Calculated properties

1. CsTmS2 (space group R-3m): r²SCAN net magnetic moment μ 0.5 μB/atom